DFT results

Within r2SCAN+rVV10, Tl2BaHgSe4 (I222) is found to have a volumetric mass density of 7.93 g cm⁻³, an energy relative to competing phases of 9 meV atom⁻¹ and an atomisation energy per atom of 3.17 eV/atom. orthorhombic lithium beryllium sulfide Li2BeS2 (Pna21) was studied in PBE, where its volumetric mass density equals 1.95 g cm⁻³, its energy relative to competing phases equals 108 meV atom⁻¹ and its atomisation energy per atom equals 3.75 eV/atom. Within rev-vdW-DF2, orthorhombic sodium gold telluride NaAuTe (Pmma) is found to have a volumetric mass density of 6.48 g cm⁻³. Within PBE, monoclinic lanthanum nickel boride La2Ni4B5 (C2/m) (without spin polarization) is found to have a volumetric mass density of 6.98 g cm⁻³, an atomisation energy per atom of 5.74 eV/atom and a Fermi-level density of states of 0.52 per eV per atom. rhombohedral actinium nickel vanadium oxide Ac2NiVO6 (R-3) was studied in r2SCAN+U, where its volumetric mass density equals 8.82 g cm⁻³ and its energy relative to competing phases equals -8 meV atom⁻¹. Within r²SCAN, tetragonal manganese cobalt gallium arsenide Mn2Co4GaAs (P4/mmm) is found to have a volumetric mass density of 8.82 g cm⁻³, an energy relative to competing phases of -7 meV atom⁻¹, an atomisation energy per atom of 4.13 eV/atom and a Fermi-level density of states of 0.34 per eV per atom. Experimentally, BaCa(CO3)2 (phase not stated) has a density of 3.65 g/cm³. rhombohedral BaCa(CO3)2 (barium calcium carbonate) (R-3c) was studied in r²SCAN, where its volumetric mass density equals 3.48 g cm⁻³, its energy relative to competing phases equals 17 meV atom⁻¹ and its atomisation energy per atom equals 6.07 eV/atom. Rb2PH2 (Cm) was studied in r²SCAN, where its volumetric mass density equals 2.53 g cm⁻³ and its atomisation energy per atom equals 2.26 eV/atom. Measurements on ZrCl4 (P2/c) find a density of 2.8 g/cm³ (specific gravity) and a cohesive energy of 4.28 eV per atom (heats of formation). Within r2SCAN+rVV10, ZrCl4 (Pca21) is found to have a volumetric mass density of 2.85 g cm⁻³, an energy relative to competing phases of -430 meV atom⁻¹ and an atomisation energy per atom of 4.41 eV/atom. tetragonal cesium gold bromide Cs2AuBr (P4/mmm) was studied in r2SCAN+rVV10, where its volumetric mass density equals 5.94 g cm⁻³, its energy relative to competing phases equals 7 meV atom⁻¹ and its atomisation energy per atom equals 2.89 eV/atom. Within PBE, tetragonal yttrium manganese palladium antimonide YMnPd2Sb2 (P-4m2) is found to have a volumetric mass density of 7.44 g cm⁻³, an energy relative to competing phases of 84 meV atom⁻¹, an atomisation energy per atom of 4.11 eV/atom and a Fermi-level density of states of 0.27 per eV per atom. Measurements on KOH (P21/m) find a cohesive energy of 3.3885 eV per atom (298 K). Measurements on KOH (α, P21/m) find a density of 2.12 g/cm³ (298 K). Within r2SCAN+rVV10, rhombohedral KOH (potassium hydroxide) (R3m) is found to have a volumetric mass density of 2.18 g cm⁻³, an energy relative to competing phases of 56 meV atom⁻¹ and an atomisation energy per atom of 3.46 eV/atom. Within PBE, monoclinic potassium iridium sulfide KIr2S4 (P2/m) (without spin polarization) is found to have a volumetric mass density of 5.62 g cm⁻³, an atomisation energy per atom of 4.54 eV/atom and a Fermi-level density of states of 0.87 per eV per atom. Within r2SCAN+rVV10, orthorhombic iron niobium telluride FeNbTe2 (Pmna) is found to have a volumetric mass density of 7.11 g cm⁻³, an energy relative to competing phases of 63 meV atom⁻¹, an atomisation energy per atom of 4.52 eV/atom and a Fermi-level density of states of 0.37 per eV per atom. thortveitite-type indium germanate (C2/m) was studied in PBE, where its volumetric mass density equals 5.45 g cm⁻³, its energy relative to competing phases equals -15 meV atom⁻¹ and its atomisation energy per atom equals 4.68 eV/atom. tetragonal FeTaO4 (iron(III) tantalate) (P-421m) was studied in r2SCAN+U, where its volumetric mass density equals 7.48 g cm⁻³ and its energy relative to competing phases equals 11 meV atom⁻¹. tetragonal NaSiBO4 (I-4) was studied in r²SCAN, where its volumetric mass density equals 2.79 g cm⁻³, its energy relative to competing phases equals 7 meV atom⁻¹ and its atomisation energy per atom equals 6.05 eV/atom. Within r²SCAN, hexagonal rubidium scandium chloride RbScCl3 (P63/mmc) is found to have a volumetric mass density of 2.88 g cm⁻³, an atomisation energy per atom of 3.98 eV/atom and a Fermi-level density of states of 0.33 per eV per atom. tetragonal uranium ruthenium carbide U2RuC2 (I4/mmm) was studied in r²SCAN, where its volumetric mass density equals 13.41 g cm⁻³, its atomisation energy per atom equals 6.82 eV/atom and its Fermi-level density of states equals 0.52 per eV per atom. Within r²SCAN, NaEuO2 (R-3m) is found to have a volumetric mass density of 5.93 g cm⁻³, an energy relative to competing phases of -74 meV atom⁻¹ and an atomisation energy per atom of 4.80 eV/atom. Within r²SCAN, trigonal thallium beryllium chloride TlBeCl4 (P-3) is found to have a volumetric mass density of 4.04 g cm⁻³, an energy relative to competing phases of 36 meV atom⁻¹ and an atomisation energy per atom of 3.12 eV/atom. Within PBE, Nb3Pd4Sb4 (P-43m) is found to have a volumetric mass density of 8.10 g cm⁻³, an energy relative to competing phases of 225 meV atom⁻¹, an atomisation energy per atom of 4.40 eV/atom and a Fermi-level density of states of 0.99 per eV per atom. rhombohedral Mg5Pb intermetallic (R3) was studied in r²SCAN, where its volumetric mass density equals 3.78 g cm⁻³, its energy relative to competing phases equals 81 meV atom⁻¹, its atomisation energy per atom equals 1.90 eV/atom and its Fermi-level density of states equals 0.37 per eV per atom. monoclinic magnesium nickel manganese oxide Mg2NiMn3O8 (Cm) was studied in r²SCAN, where its volumetric mass density equals 4.61 g cm⁻³, its energy relative to competing phases equals 22 meV atom⁻¹ and its atomisation energy per atom equals 5.10 eV/atom.